Calculated properties

Crystal; Case; Method; Remark; Activation energy of the reaction from the adsorbed state, from the local Arrhenius slope at 250 °C [eV]; log10 of the rate constant from the adsorbed state in s⁻¹ at 250 °C; log10(k_rev/s⁻¹) at 250 °C; log10 of the forward rate per site in s⁻¹ at 250 °C, ignoring the reverse reaction
OH-terminated amorphous SiO2 (4.1 OH nm⁻²); "reaction O-H* + Ru(tmm)(CO)3 → O-Ru(CO)3(tmm·H)* (Ru(tmm)(CO)3 = tricarbonyl(trimethylenemethane)ruthenium) at a full inhibitor layer of tris(dimethylamino)(methyl)silane (bound by SiMe(NMe2)3 + H* → SiC5H15N2* + C2H7N; 1.4 per nm²), less one molecule per cell,, in-plane cell area 1.45 nm², pressure of the gas 10 Pa"; transition-state theory on rev-vdW-DF2//r2SCAN+rVV10; "not checked against measurements; one patch of a glass that a learned potential made; the slab has a lower form; with estimated vibrations"; 0.95; 3.2; 0.5; -4.6